formula & space group & case & method & result \\
\hline
ScCoGe & P-62m & (10-10) surface, 22.0 Å film & HSE12s & workfunction 3.47 eV \\
PtCu2Al & I-4m2 & (100) surface, 7.5 Å film & GGA-PBEsol & surface formation energy 1.90 J/m2 \\
Mg2Ga & #155 & neutral Mg vacancy defect (next to 4 Ga and 8 Mg), 24-site supercell & GGA-PBEsol & mean density of states in a window of roughly ±0.4 eV centred on EF 0.383 states/eV per atom \\
CsCrSe2 (11-20) & #166 & 9.6 Å thick & HISS & theoretical band gap 1.29 eV \\